First-principles data

scandium oxybromide (ScOBr) (Pmmn), ultrathin sheet, 3L; r²SCAN+D3(BJ)-ATM; electron band mass: 1.10 m_e
nickel tungstate (NiWO4) (P2_1/c), (010) facet, thickness t = 9.3 Å; HSE06; valence band maximum below the vacuum level: 8.6 eV
BaMgZn2Ga2 (P-3m1), neutral barium vacancy (VBa), 24-atom simulation cell, with respect to the elemental phases; HSE06 (remark: doubtful: it includes the strain energy of another functional's geometry); formation energy E_f: 2.8 eV
Bi3Se4 (R-3m); optB88-vdW; D(E) averaged from about 0.4 eV below to about 0.4 eV above E_F: 0.374 states/eV per atom
Na5PuO6 (C2/m), sulfur incorporated on the oxygen sublattice (SO) (site 1 of 2), 1 out of 18; PBEsol; substitution energy E_sub: 2.7 eV
InGaAlN3 (Cc), Si substituting for N (next to 1 Al, 2 Ga and 1 In), 16.7% Si; PBEsol (remark: doubtful); total spin moment m_s of the cell: 0.314 Bohr magnetons; highest spin magnetic moment among all atomic sites: 0.082 Bohr magnetons
PbAl2SnO6 (Amm2); PBEsol; Hill shear modulus: 40.71 GPa; aggregate Young's modulus Y (VRH): 111.3 GPa; frequency of the highest optical mode at Γ in the computed cell: 788.4 cm-1; Voigt-Reuss-Hill Poisson ratio ν_VRH: 0.367; longitudinal sound speed in the polycrystalline material: 5.260 km s⁻¹; speed of sound (shear waves, polycrystal): 2.410 km s⁻¹
La3N2S (P-3m1); AM05; D(E) averaged from about 0.4 eV below to about 0.4 eV above E_F: 0.269 states/eV per atom
Sc4TeS (Imma); PBEsol; ΔH_f: -0.9 eV/atom
Hf6Sn2Ge, film, in (10-10) orientation,, approximately 13 Å thick, indexed in the unit cell of the ordered structure; PBEsol; a: 3.772 Å; b-axis lattice constant: 7.544 Å; ⟨d_NN⟩: 2.791 Å; height difference Δz between the highest and lowest atoms: 11.19 Å
(010)-oriented PtAu4Ag surface (Cmc2_1), thickness t = 14.8 Å; HISS; calculated band gap: 0.0 eV
(100)-oriented NiZrGeAs surface (P4/nmm), thickness t = 5.6 Å; PBEsol+DMFT; long-time d-shell moment in the paramagnet (maximum over sites): 0.096 Bohr magnetons; largest instantaneous d-shell magnetic moment: 1.020 Bohr magnetons; mass enhancement factor: 1.127
K2PbMoWO8 (R3m); HSE06; volume: 17 Å³ per atom
LaCu7O12 (Im-3); HISS; D(E) averaged from about 0.4 eV below to about 0.4 eV above E_F: 0.233 states/eV per atom
CaScAu4, film, in (110) orientation,, ≈10 Å thick, Au → Cu substitution at the outermost Au sites; vdW-DF; D(E) averaged from about 0.2 eV below to about 0.2 eV above E_F: 0.571 states/eV per atom
(001)-oriented InGaTe3 surface (P2_1/c), thickness t = 22.1 Å; r²SCAN+rVV10; valence band maximum below the vacuum level: 5.3 eV
Ca2Au3Zn4Al (C222); optPBE-vdW; D(E) averaged from about 0.4 eV below to about 0.4 eV above E_F: 0.437 states/eV per atom
Ba2MgCu2 (P4/mbm), neutral Cu vacancy, 40-atom cell; r²SCAN (remark: doubtful: the cells may differ in a second way, such as a distortion that only some of them made, so their differences needn't come from the stated change); D(E) averaged from about 0.4 eV below to about 0.4 eV above E_F: 0.723 states/eV per atom
potassium manganese fluoride (KMnF3), film, in (100) orientation,, thickness ≈ 9 Å; HSE12 (remark: not the ground state); total magnetic moment per atom: 1.0 Bohr magnetons per atom
Ca2Hf3O8 (C2/m); LDA (remark: doubtful: it includes the strain energy of another functional's geometry); ΔH_f: -3.8 eV/atom
NiAgCu3 (R3m), (11-20) surface, 3.9 Å film; PBEsol; E_surf: 1.7 J/m2
SiS2 (Pna21), (110) surface, 13.9 Å film; PBEsol; E_surf: 0.6 J/m2
BaAu2Ga2 (P4/nmm), neutral barium vacancy (VBa), 40-atom simulation cell, with respect to the elemental phases; HSE06 (remark: doubtful: it includes the strain energy of another functional's geometry); formation energy E_f: 3.2 eV
W5Mo7 (P2/m), Pb substituting for Mo (site 4 of 4), 1 in 14; HSE12; D(E) averaged from about 0.4 eV below to about 0.4 eV above E_F: 0.348 states/eV per atom
InSnSb (R3m), platinum incorporated on the indium sublattice (PtIn) (site 1 of 2), 1 out of 8; PBEsol; D(E) averaged from about 0.4 eV below to about 0.4 eV above E_F: 0.442 states/eV per atom
dizirconium silicide (Zr2Si) (I4/mcm), barium incorporated on the zirconium sublattice (BaZr), 1 out of 16; HSE06 (remark: doubtful: it includes the strain energy of another functional's geometry); substitution energy E_sub: 4.5 eV
Zr2Te (C2/m), (100) surface, 15.2 Å film; PBEsol; E_surf: 0.9 J/m2
CdBi2PbO6 (R3), N substituting for O (site 1 of 2), 1 in 24; HSE06 (remark: doubtful: the cells may differ in a second way, such as a distortion that only some of them made, so their differences needn't come from the stated change); substitution energy E_sub: 4.4 eV
(110)-oriented K2NaRhF6 surface (Fm-3m), thickness t = 8.9 Å; HSE06; calculated min. direct gap: 4.070 eV
SrAg4In8 (C2/m), neutral In interstitial, 26-atom cell; r²SCAN; maximum change in position of a host atom: 2.409 Å
Sr4Au3Bi (I4/mmm), palladium incorporated on the gold sublattice (PdAu) (site 1 of 2), 1 out of 15; HSE06; substitution energy E_sub: 0.3 eV
Ca3Sb2S4Te2 (R-3m), arsenic incorporated on the sulfur sublattice (AsS) (next to 3 Ca and 3 Sb), 1 out of 16; DD-r²SCANH; calculated widest gap in the density of states around E_F: 1.204 eV; calculated HOMO-LUMO gap: 0.358 eV; total spin moment m_s of the cell: 1 Bohr magnetons; highest spin magnetic moment among all atomic sites: 0.215 Bohr magnetons